Crystal & Symmetry & Case & Method & Remark & Result \\
\hline
hydroxylated α-Al2O3(0001) with 15.3 bridging OH/nm² & - & reaction O-AlMe2* + O3 → O-AlMe(CH2-OOOH)* (oxidant's insertion; following O-H* + AlMe3 → O-AlMe2* + CH4; the grafted Al is bonded to one O and one OH of the surface), slab model with a 1.37 nm² lateral cell & r2SCAN+rVV10 & not checked against measurements; a higher saddle may lie on the way; one determinant describes ozone poorly; other bonds change too & reverse barrier 2.47 eV \\
elementary step CHCHNH* → CHCHN* + H* at the Al/Ni-terminated (110) surface of NiAl & - & - & rev-vdW-DF2 & not checked against measurements & reaction energy (each species adsorbed separately) 0.20 eV \\
H/Si(110) at a coverage of one H on every top-layer Si atom & - & etch step (*Si)(*SiH)2SiH + H2O(g) + H2O(g) → (*Si)(*SiH)2Si(OH) + H2(g) + H2O(g) (H2O replacing H, with a second H2O as the proton's relay), simulation box with 1.25 nm² in-plane area & r2SCAN+rVV10 & this method missed its lab check on barriers & activation barrier (from the adsorbed state) 1.31 eV; transition-state energy (relative to the separated reactants) 0.78 eV; reverse barrier (from the adsorbed products) 1.71 eV \\
CH3CH on the Co/Si-terminated (100) surface of CoSi & - & - & rev-vdW-DF2 & this method missed its lab check & formation energy (against CH4(g) and H2(g)) 1.28 eV \\
ε-AuSn2 & - & r2SCAN-relaxed structure, a < b < c & r2SCAN + SOC & - & ballistic conductance per area (across the (001) plane) 0.208 ×10¹⁵ S/m²; ballistic conductance per area (across the (100) plane) 0.267 ×10¹⁵ S/m²; ballistic conductance per area (across the (010) plane) 0.261 ×10¹⁵ S/m²; ballistic conductance per area (across the (110) plane) 0.269 ×10¹⁵ S/m²; ballistic conductance per area (across the (101) plane) 0.260 ×10¹⁵ S/m²; ballistic conductance per area (across the (011) plane) 0.250 ×10¹⁵ S/m² \\
H at the Σ19 (116)[1-10] symmetric tilt grain boundary in bcc Mo & - & 1 solute atom per 0.61 nm² & RPBE & the same calculation in r2SCAN missed its lab check & segregation energy from an interstitial site in bulk Mo (negative if bound) (most stable site) -0.90 eV \\
bare (0001)-oriented ruthenium surface & - & Zr atom (bonded to 4 N, and to Ru of the surface) of intact adsorbed Zr(NMe2)4, 0.99 nm⁻² coverage & PBEsol ΔSCF on r2SCAN+rVV10 geometries & not checked against measurements; less sure for a transition metal in a compound & core-level Zr 3d5/2 binding-energy shift (relative to Zr bonded to 4 N in gaseous Zr(NMe2)4, after adding the adsorbate-free surface's work function) -0.08 eV \\
amorphous SiO2 with 4.1 OH per nm² & - & reaction O-H* + MoCl5 → O-MoCl4* + HCl at a full inhibitor layer of benzotriazole (bound by benzotriazole + OH* → C6H4N3* + H2O; 2.1 per nm²), 1.45 nm² cell & rev-vdW-DF2//r2SCAN+rVV10 & not checked against measurements; one patch of a glass that a learned potential made; the slab has a lower form & transition-state energy (relative to the separated reactants) 0.13 eV; activation barrier (from the adsorbed state) 0.91 eV; shift of the transition-state energy by the inhibitor (inhibited less uninhibited surface, each at its best site) 0.44 eV; reaction energy (from the separated reactants to the adsorbed products) -0.05 eV; reaction energy (from the separated reactants to the separated products) -0.08 eV \\
amorphous 2:1:1 indium-gallium-zinc oxide & - & O atom (bonded to 4 In; 3.77 Å from the defect) at interstitial H (charge +1; as a hydroxyl; nearest metals Zn at 2.4 Å, Ga at 2.5 Å, In at 2.6 Å, In at 2.7 Å and In at 2.7 Å) & LAK on r2SCAN geometries & such values missed their lab check; a learned potential made the glass & quadrupole coupling C_Q of ¹⁷O -2.49 MHz \\
Si22C22O33H66 supercell representing low-k OSG (SiCOH) with one terminal methyl per Si & - & one HF molecule, at one supercell's bottleneck, with a closest H–O contact of 1.54 Å and its centre 1.32 Å from the nearest atom of the empty host & r2SCAN+rVV10 & not checked against measurements; the glass is a bond-switching model; a lower path may be missing & barrier to permeation (highest point of the easiest path through the glass, relative to the free gas) -0.18 eV; barrier to diffusion (highest point of the easiest path through the glass, relative to the lowest site) 0.39 eV; zero-point correction to the barrier to permeation 0.08 eV \\
InGaZnO4 (amorphous, quench rate = 3 K/ps) & - & O atom (of a hydroxyl; neighbours Zn at 2.02 Å (which has 4 O), Ga at 2.16 Å (5 O), In at 2.32 Å (6 O); H at 0.991 Å; 0.99 Å from the defect) at interstitial H (charge +1; as a hydroxyl; nearest metals Zn at 2.4 Å, Zn at 2.5 Å, In at 2.6 Å, Ga at 2.9 Å and In at 3.0 Å), broadening = 1 eV, energy calibrated to expt. ZnO peak & r2SCAN with a full core hole & not checked against measurements; a learned potential made the glass; includes a lasting rearrangement of the glass & peak cross-section of the O K-edge absorption (1st of 2 peaks) 1.12 Mb; peak cross-section of the O K-edge absorption (2nd of 2 peaks) 1.58 Mb \\
aqueous cleavage of the Si-O bond of Si(OH)3-OCH3 (a cluster model of deposited SiO2) by acid hydrolysis with H3O⁺ & - & plus 3 explicit H2O, etchant conc. 1 M, proceeding associatively & ωB97M-V/C-PCM//B3LYP-D4 & this method missed its lab check; probably too high, as the hydronium must stay beside the bond & Gibbs energy of the reactant complex relative to the separated reactants (25 °C) 25.8 kJ/mol; Gibbs energy of the first transition state relative to the separated reactants (Si-O forms and H transfer, 25 °C) 66.4 kJ/mol; Gibbs energy of the intermediate relative to the separated reactants (adduct, 25 °C) 53.6 kJ/mol; Gibbs energy of the second transition state relative to the separated reactants (Si-O breaks and H transfer, 25 °C) 64.8 kJ/mol; Gibbs energy of the product complex relative to the separated reactants (25 °C) 27.8 kJ/mol \\
WSi2 & I4/mmm & C11b structure, in tension along [110], other stresses relaxed & r2SCAN meta-GGA & past the first instability in r2SCAN & strain energy (at 27.5% tensile strain) 736.7 meV/atom \\
TaPd2 & Immm, orthorhombic & - & RPBE + Boltzmann transport & the same calculation in r2SCAN missed its lab check & phonon-limited resistivity at 373 K (along a) 17.6 μΩ cm; phonon-limited resistivity at 373 K (along b) 16.1 μΩ cm; phonon-limited resistivity at 373 K (along c) 39.1 μΩ cm; phonon-limited resistivity at 373 K (averaged over directions) 20.8 μΩ cm \\
180-degree domain wall lying in (010) in ferroelectric Pca21 Hf0.5Zr0.5O2 & - & with the tetragonal pattern reversed and the polar layers in register, which is locally Pbca, cations ordered in planes that alternate along c, at -3% biaxial strain across the polar axis & DFT (PBEsol) & not checked against measurements; a lower form on the path isn't counted & wall energy -79.2 mJ/m²; barrier for the whole wall to move one step (with oxygen crossing the cation plane) 166.6 mJ/m² \\
Zr(NMe2)4 adsorbed on bare NiSi(010), in the setting Pnma, whose b is the shortest axis & - & intact molecule, surface coverage 0.44 nm^-2 & r2SCAN+rVV10 & partly dissociated, with a bond stretched by over 18%; the thin slab distorts; the surface is metastable, as it has a lower form & shortest bond from adsorbate Zr to surface Si 3.01 Å; shortest bond from adsorbate Zr to surface Ni 2.98 Å; shortest bond from adsorbate N to surface Si 1.84 Å; largest change in Zr-N bond length on adsorption 0.384 Å; largest change in C-N bond length on adsorption 0.047 Å; largest change in C-H bond length on adsorption -0.012 Å \\